{"formula": "amorphous Al2O3 surface at a coverage of 7.2 OH per nm²", "case": "In atom (in C2H6In; bonded to 2 C, and to 2 O of the surface) of reacted InMe3 (split into C2H6In (on O) and CH3 (on Al)), coverage 0.90 × 10¹⁴ cm⁻²", "xc": "HSE06 ΔSCF on r²SCAN+rVV10 geometries", "remark": "its lab check passed, but had no case like this; one small patch, and a learned potential made the glass; the surface is metastable, as it has a lower form; its calibration, in a metal, may not carry over; other products may be lower", "indium 3d5/2 ionisation energy referred to the adsorbate-free surface's vacuum level after calibration against a single measured line [eV]": 449.80}
{"formula": "bare (111) surface of cubic bixbyite In2O3", "case": "surface In atom (bonded to 5 O, and to Cl of the adsorbate; 0.9 Å below the adsorbate-free surface's top heavy atom; one of 2 alike) beside reacted MoO2Cl2 (split into ClMoO2 (on In and O) and Cl (on In)), coverage 0.56 × 10¹⁴ cm⁻²", "xc": "PBEsol ΔSCF on r²SCAN+rVV10 geometries", "remark": "its lab check passed, but had no case like this; its calibration, in a metal, may not carry over; other products may be lower", "indium 3d5/2 ionisation energy referred to the adsorbate-free surface's vacuum level after calibration against a single measured line [eV]": 449.33}
{"formula": "amorphous InGaZnO4 surface at a coverage of 6.9 OH per nm²", "case": "In atom (bonded to 3 C, and to O of the surface) of intact adsorbed InEt3, coverage 0.86 × 10¹⁴ cm⁻²", "xc": "r²SCAN ΔSCF on r²SCAN+rVV10 geometries", "remark": "its lab check passed, but had no case like this; one small patch, and a learned potential made the glass; the surface is metastable, as it has a lower form; its calibration, in a metal, may not carry over", "indium 3d5/2 ionisation energy referred to the adsorbate-free surface's vacuum level after calibration against a single measured line [eV]": 448.36}
{"formula": "bare InP(110)", "case": "surface In atom (bonded to 3 P, and to O of the adsorbate; 0.5 Å below the adsorbate-free surface's top heavy atom) beside intact adsorbed acetylacetone (enol), coverage 0.68 per nm²", "xc": "r²SCAN ΔSCF on r²SCAN+rVV10 geometries", "remark": "its lab check passed, but had no case like this; its calibration, in a metal, may not carry over", "indium 3d5/2 ionisation energy referred to the adsorbate-free surface's vacuum level after calibration against a single measured line [eV]": 449.38}